Simulation summary

r²SCAN gives 413 MAX phase AlTi4N3 an Allen-Dynes logarithmic average frequency ω_ln calculated with the r2SCAN functional of 36.3 meV and a r2SCAN product λ⟨ω²⟩ of EPC constant and mean square phonon frequency of 240 meV².

r²SCAN gives Mo1 N1 Ta1 in P4/nmm an Allen-Dynes logarithmic average frequency ω_ln calculated with the r2SCAN functional of 21.8 meV, a r2SCAN London penetration depth λ_L in the clean limit of 42 nm, a r2SCAN superconducting coherence length in the clean limit of 1601 nm, a Fermi-surface variation of the superconducting energy gap Δ calculated with r2SCAN of 257 % and a r2SCAN product λ⟨ω²⟩ of EPC constant and mean square phonon frequency of 385 meV².

r²SCAN gives C2 N1 Ti3 in Immm an Allen-Dynes logarithmic average frequency ω_ln calculated with the r2SCAN functional of 45.8 meV, a r2SCAN London penetration depth λ_L in the clean limit of 43 nm, a r2SCAN superconducting coherence length in the clean limit of 1265 nm and a r2SCAN product λ⟨ω²⟩ of EPC constant and mean square phonon frequency of 1125 meV².

r²SCAN gives Co1 Er1 In5 in P4/mmm an Allen-Dynes logarithmic average frequency ω_ln calculated with the r2SCAN functional of 12.3 meV and a r2SCAN product λ⟨ω²⟩ of EPC constant and mean square phonon frequency of 43 meV².